## ZrTiMoO6 (P1)
SCAN+rVV10 results
computed band gap: 0.00 eV

## ZrTaSeTe3 (P3m1), neutral Te-on-Ta antisite, 24-atom cell
r2SCAN+D3(BJ) results
DOS near E_F (about ±0.4 eV): 0.413 states/eV per atom